Within r2SCAN, brannerite-type ZnV2O6 in C2/m, no. 12 is found to have a D_calc of 4.39 g cm⁻³, a signed distance to the hull of all other phases (positive above) of 0 meV/atom and a cohesive energy E_c of 5.40 eV/atom. In experiments on ZnV2O6 (C2), the density is 4350 kg/m³.
kesterite Ag2ZnGeS4 in I-4, no. 82 was studied in TASK, where its excess of the minimum direct energy gap over E_g (DFT, TASK functional) equals 0.00 eV.
Ho2 O7 Sn2(3 3 1) in Fd-3m, no. 227 was studied in r2SCAN (remark: may be polar), where its surface energy equals 1.57 J/m^2.
F4 Ir1 in Fdd2, no. 43 was studied in HSE06, where its calculated lowest direct bandgap equals 1.92 eV.
Cu2 Hg1 Se2 Si1 Te2 in C2, no. 5 was studied in r2SCAN, where its G equals 25 GPa and its modulus of elasticity equals 65 GPa.
Within r²SCAN+U with independent particles and r²SCAN+U's gap, α-Gd2Mo3O12 is found to have an Abbe no. of 16.3, a spread of the absorption onset energy E_onset between polarisations of 0.03 eV, an electronic contribution to the relative permittivity at the independent-particle level of 4.93, a linear absorption coefficient at a wavelength of 589 nm of 0.00 per μm and a theoretical maximum solar cell efficiency for a film 30 nm thick of 0.1 %.
In3 S6 Sb1 in P2_1/m, no. 11 was studied in HSE06 with spin-orbit coupling where it matters, over all directions, where its effective mass of electrons equals 0.37 m_0.
Cr3 N1 Nb3 in Fd-3m, no. 227 was studied in r2SCAN, where its maximum local magnetic moment equals 1.08 μ_B, its magnetic polarization J equals 0.08 T and its absolute value of the spin polarization at E_F equals 42 %.